isolated neutral V–Lu diatomic system, lowest electronic state found, head-on collision, by centre-of-mass energy / scalar-relativistic LDA (remark: not checked against measurements) / distance of closest approach (at 1000 eV) 0.614 Å / distance of closest approach (at 3000 eV) 0.4426 Å
reaction iPr-amd* → CH3CH(CH2)NC(CH3)NCH(CH3)CH3* + H* on Al/Co-terminated CoAl(110), iPr-amd: N,N'-diisopropylacetamidinate / harmonic transition-state theory on optB88-vdW//rev-vdW-DF2 (remark: the same calculation in rev-vdW-DF2 missed its lab check on barriers; the program warned about an electronic state) / log10 of the forward rate constant in s⁻¹ (200 °C) 9.4 / log10 of the forward rate constant in s⁻¹ (300 °C) 10.0 / log10 of the forward rate constant in s⁻¹ (400 °C) 10.5 / log10 of the backward rate constant in s⁻¹ (300 °C, per site at unit coverages) 3.6
OH⁻-induced rupture of the Ge–Cl bond of Ge(OH)3-Cl in aqueous media, 3 further explicit waters, etchant at 1 mol/L, an alternative to the lowest path found, associative path / ωB97M-V/C-PCM//B3LYP-D4 (remark: this method missed its lab check) / Gibbs energy barrier at 25 °C (largest rise from the reactants or any minimum reached first) 32.7 kJ/mol
F on O's site in amorphous InGaZnO4 of low density (5.24 g/cm³), at an O site originally bonded to Ga at 1.82 Å, Zn at 1.90 Å, In at 2.11 Å / HSE06 (relaxed in HSE06) (remark: a learned potential made the glass; not checked against measurements; one site in one model) / reaction energy of filling the O vacancy (negative if favourable) (from ½F2, charge 0 when empty and +1 when filled, Fermi level at the conduction band minimum) -4.04 eV / reaction energy of filling the O vacancy (negative if favourable) (from ½F2, charge +2 when empty and +1 when filled, Fermi level at the conduction band minimum) -5.07 eV
free-standing rutile (P42/mnm) TiO2(001) slab with 10 cation layers, 2×2 cell, with 8 H2O taken up on each face per 84 Å² cell / PBEsol on r2SCAN+rVV10 geometries (remark: not checked against measurements; these methods wrongly put other TiO2 phases below rutile) / energy relative to the bulk rutile (P42/mnm) phase and free H2O at 0 K -97.4 meV per cation
(2×1)-reconstructed Si(100) with OH/H-capped dimers (one of each per dimer, every OH on the same side of the row) after OH→F exchange of 3.4 per nm², 1.18 nm² cell / r2SCAN+rVV10 / number of broken back bonds in the cell 0.0
an O vacancy holding one H in amorphous In-Hf oxide (In:Hf = 5:1), charge -1, with H bonded to In at 1.82 Å, In at 2.38 Å, and 2.39 Å from the nearest O / r²SCAN (remark: a learned potential made the glass; this method's wavenumbers just missed their lab check) / highest harmonic wavenumber of H 1386 cm-1 / Bader charge of H -0.45 e
isolated neutral Ca–Rh diatomic system, lowest electronic state found, spin-unrestricted / scalar-relativistic r2SCAN / net number of unpaired spins (1.2 Å apart) 1 / net number of unpaired spins (1.3 Å apart) 1 / net number of unpaired spins (1.4 Å apart) 1 / net number of unpaired spins (1.5 Å apart) 1 / net number of unpaired spins (1.6 Å apart) 1 / net number of unpaired spins (1.8 Å apart) 1
HfSiO4 on Si(001), Hf atom (bonded to 6 O at 2.03 to 2.18 Å; 6.1 Å into the amorphous HfSiO4 from the interface) in a stack / PBEsol ΔSCF on HSE06 geometries (remark: atoms' shifts narrowly missed their lab check; one small model of the interface; a final state kept from drawing electrons into an empty level; the frozen core made Hf's shifts 21% too large in test molecules) / core-level Hf 4f binding-energy shift (relative to the mean line inside the amorphous HfSiO4) 0.33 eV / initial-state part of the Hf 4f shift (relative to the mean line inside the amorphous HfSiO4) 0.32 eV / final-state (screening) part of the Hf 4f shift (relative to the mean line inside the amorphous HfSiO4) 0.01 eV
Hf0.5Zr0.5O2 with the monoclinic P21/c structure, Ga acceptors on 12.5% of the cation sublattice, O-site vacancies (3.12%) providing charge compensation, stress-free, one quasi-random Hf14Zr14Ga4O62 cell / PBEsol (remark: not checked against measurements) / energy relative to the polar Pca21 phase -50.5 meV per formula unit
low quartz (SiO2), point defect Fe_Si, net spin 4 μB at charge 0 and 5 μB at charge -1, in a metastable form at charge -1 / HISS (remark: such values missed their lab check) / vertical emission energy if radiative (electron capture at charge 0) 4.87 eV / vertical photoionization energy (electron release from charge -1) 7.66 eV / vertical emission energy if radiative (hole capture at charge -1) 1.31 eV / vertical photoionization energy (hole release from charge 0) 4.10 eV
Nb dopant on the Ti sublattice at the (110)-plane 180° domain wall in tetragonal PbTiO3, with a and b clamped to SrTiO3, charge +1, defect at (0.5, 0.5, 0.5) of the non-polar parent's cell, one defect per 91 Å² of wall / HSE06 on r2SCAN+rVV10 geometries (remark: not checked against measurements; uncorrected for its images' field, which can attract the wall) / binding energy to the wall (positive if they attract) 0.069 eV / size of its energy difference between the two domains 0.001 eV
AgBa (Pnma), r2SCAN structure, axes b < c < a / r2SCAN + Boltzmann transport with a constant mean free path (remark: this method missed its lab check; the mean Hall coefficient's sign depends on the scattering that is assumed; the bands' parts of the mean Hall coefficient nearly cancel, so unequal scattering could change even its sign) / ordinary weak-field Hall coefficient at 295 K (negative if electron-like) (field along a) -0.077 ×10⁻¹⁰ m³/C / ordinary weak-field Hall coefficient at 295 K (negative if electron-like) (field along b) -6.11 ×10⁻¹⁰ m³/C / ordinary weak-field Hall coefficient at 295 K (negative if electron-like) (field along c) 0.189 ×10⁻¹⁰ m³/C / ordinary weak-field Hall coefficient at 295 K (negative if electron-like) (averaged over directions) -2.00 ×10⁻¹⁰ m³/C
Ti(cyclo[CCHCHCHCH])Cp adsorbed on Si-terminated TiSi(210) (axes b < c < a) / optB88-vdW//rev-vdW-DF2 (remark: the same calculation in rev-vdW-DF2 missed its lab check) / formation energy (against Ti(s), CH4(g) and H2(g)) 8.90 eV
Ge dangling bond with two Ge and one O back bonds near the Ge(001)/Al2O3 interface, 0.9 Å into the Ge from interface 1, the upper (001) face of Ge against Al2O3, total charge +1, reaction: Ge-H + H in a bond of the channel → bare Ge + H2 / r²SCAN (remark: one path at one site in one model; only H's modes are counted; not checked against measurements) / zero-point correction to the forward barrier (with hydrogen) -0.096 eV / zero-point correction to the forward barrier (with deuterium) -0.068 eV / zero-point correction to the reverse barrier (with hydrogen) -0.058 eV / zero-point correction to the reverse barrier (with deuterium) -0.041 eV / zero-point correction to the reaction energy (with hydrogen) -0.038 eV / zero-point correction to the reaction energy (with deuterium) -0.027 eV
2H-WSe2 (P63/mmc), point defect Ti_W / DD-RSH-CAM (remark: this method missed its lab check) / lowest stable charge -2 e
gas-phase dissociation Rh(EtCp)(CO)2⁺ → Rh(CO)2⁺ + EtCp / ωB97M-V//ωB97X-D3(BJ) (remark: not checked against measurements; a ground state's spin is unsure) / dissociation energy at 0 K 4.31 eV
the reaction CH3CH* → CH2CH* + H* on Si-terminated C54-TiSi2(111) / harmonic transition-state theory on RPBE//rev-vdW-DF2 / log10 of the forward rate constant in s⁻¹ (200 °C) 6.3 / log10 of the forward rate constant in s⁻¹ (300 °C) 7.5 / log10 of the forward rate constant in s⁻¹ (400 °C) 8.3 / log10 of the backward rate constant in s⁻¹ (300 °C, per site at unit coverages) 8.3
the aqueous cleavage of the Si-N bond of Si(NH2)3-NHSiH3 (a cluster model of silicon nitride) by water (helped by H2SO4), 3 further explicit waters, etchant at 1 mol/L, its parts already together, associative path / ωB97M-V/C-PCM//B3LYP-D4 (remark: this method missed its lab check) / Gibbs energy of the fourth transition state relative to the separated reactants (Si-O forms, 25 °C) -67.2 kJ/mol / Gibbs energy of the fourth intermediate relative to the separated reactants (adduct, 25 °C) -94.5 kJ/mol / Gibbs energy of the fifth intermediate relative to the separated reactants (adduct, 25 °C) -113.7 kJ/mol / Gibbs energy of the sixth intermediate relative to the separated reactants (adduct, 25 °C) -128.5 kJ/mol / Gibbs energy of the seventh transition state relative to the separated reactants (Si-N breaks, 25 °C) -94.9 kJ/mol / Gibbs energy of the product complex relative to the separated reactants (25 °C) -124.9 kJ/mol
GaN:Te (P6_3mc, N_Te = 6.1×10²⁰ cm⁻³, substitutional on 1.39% of the N sublattice), periodic array of neutral dopants, at the undoped r2SCAN lattice, no spin-orbit coupling / r²SCAN (remark: not checked against measurements) / Fermi level above the conduction band edge (undoped host with as many electrons in rigid bands) 0.968 eV / density of states at the Fermi level (undoped host with as many electrons in rigid bands) 1.3e+21 per eV per cm³
Si-Si bond-breaking attack of HF2⁻(aq) on the Si(SiH3)F2-SiH3 cluster model of silicon, 3 further explicit waters, etchant at 1 mol/L, associative path / ωB97M-V/C-PCM//B3LYP-D4 (remark: this method missed its lab check; in ωB97M-V/SMD it lies below a neighboring minimum, so is no barrier from that side; the vibrations don't confirm a saddle) / Gibbs energy of the first transition state relative to the separated reactants (Si-F forms, 25 °C) 17.5 kJ/mol
organosilicate glass (SiCOH) with 25% of its bridges as Si-CH2-Si (Si32C16O48H32 model), one CO molecule, at one cell's bottleneck, in a ring of 7 Si, 1 C and 6 O atoms, centred 2.02 Å from the nearest atom of the undisturbed glass, closest contact O to H 2.13 Å / r2SCAN on r2SCAN+rVV10 geometries (remark: not checked against measurements; the glass is a bond-switching model) / barrier to permeation (highest point of the easiest path through the glass, relative to the free gas) 1.24 eV / barrier to diffusion (highest point of the easiest path through the glass, relative to the lowest site) 1.36 eV
gaseous SiF4(py), name: tetrafluoro(pyridine)silicon / ωB97X-D3(BJ) / zero-point energy 2.857 eV
NbLiO3 (R3c), LiNbO3-type structure, in compression along [0001], other stresses relaxed / r²SCAN (remark: past the first instability in r2SCAN) / distance between the Nb-O neighbours that the load stretches most (at 18% compressive strain) 2.069 Å / distance between the Nb-O neighbours that the load stretches most (at 20% compressive strain) 2.072 Å / distance between the Nb-O neighbours that the load stretches most (at 22% compressive strain) 2.078 Å / distance between the Nb-O neighbours that the load stretches most (at 24% compressive strain) 2.088 Å / distance between the Nb-O neighbours that the load stretches most (at 26% compressive strain) 2.108 Å / distance between the Nb-O neighbours that the load stretches most (at 26.5% compressive strain) 2.117 Å
rocksalt-structured MgO/CaO superlattice with (001) interfaces, 1 and 1 cation planes in turn, stress-free, space group P4/mmm / r2SCAN+rVV10 (remark: not checked against measurements) / calculated band gap 4.1 eV
aqueous In-N scission with HF2⁻ as the etching species (In(OH)2(H2O)-NHIn(OH)2(H2O) cluster for InN), 3 further explicit waters, etchant at 1 mol/L, a path on which the metal first binds the new group / PBE0-D3(BJ)/SMD//B3LYP-D4 (remark: this method missed its lab check; includes the metal's uptake of water; the metal may hold too few waters; forms with a further bridge, which can be much lower, were left out) / Gibbs energy of the product complex relative to the separated reactants (25 °C) -42.9 kJ/mol
a vacancy of W in free-standing monolayer WS2 (2H) under 2% biaxial compression / HSE06 (remark: such sites, shapes and spins missed their lab check) / net spin moment (charge +1) 1 μB / net spin moment (charge 0) 0.0 μB / net spin moment (charge -1) 1 μB
C (Fd-3m), C primary knock-on atom (PKA), bonded to 4 C, 184-atom cell at 0 K, kicked along [-1 0.19 0], 47° from pointing at a bonded neighbour, on a line that passes 0.7 Å from the C atom 3.5 Å ahead, one trajectory after a recoil of 35.7 eV / r2SCAN molecular dynamics / distance of the struck atom from its site (at 25.63 fs) 2.51 Å / distance of the struck atom from its site (at 36.48 fs) 2.91 Å / distance of the struck atom from its site (at 54.87 fs) 3.00 Å / distance of the struck atom from its site (at 81.53 fs) 2.40 Å / distance of the struck atom from its site (at 122.29 fs) 2.49 Å
Ir(111) with a terrace Br coverage of 3.9 nm⁻², etch step *IrBr + *Br → IrBr2(g) (the Ir is an adatom, and takes Br from the terrace), 1.02 nm² cell / RPBE//r2SCAN+rVV10 (remark: not checked against measurements; its electronic state is in doubt; the open-shell product is less sure) / overall barrier (largest rise from any state to a later one, desorption included) 3.13 eV
gas-phase reaction IrCp(CO)(py) → IrCp(py) + CO, py: pyridine / a collision-limit estimate on CCSD(T)//PBE0-D3(BJ) (remark: not checked against measurements) / log10 of an upper bound on the high-pressure rate constant in s⁻¹ (200 °C) 5.9 / log10 of an upper bound on the high-pressure rate constant in s⁻¹ (300 °C) 7.9 / log10 of an upper bound on the high-pressure rate constant in s⁻¹ (400 °C) 9.2
pristine Cu(111), reaction OctPO3H2 → C8H18O3P* + H* (by O-H scission; OctPO3H2 = octylphosphonic acid), 1.48 nm² cell / r2SCAN+rVV10 (remark: not checked against measurements) / reaction energy (from the separated reactants to the adsorbed products, with the surface annealed) -2.29 eV
Ba-doped tetragonal (P42/nmc) HfO2 with Ba on 3.12% of cation sites and compensating vacancies on 1.56% of O sites, clamped to the polar phase's (111) plane at -1% biaxial strain, in its own lowest orientation, one quasi-random Hf31BaO63 cell / r²SCAN (remark: not checked against measurements; the tetragonal cell is distorted, and is tetragonal only on average) / shortest edge of the pseudocubic cell 5.091 Å / middle edge of the pseudocubic cell 5.099 Å / longest edge of the pseudocubic cell 5.119 Å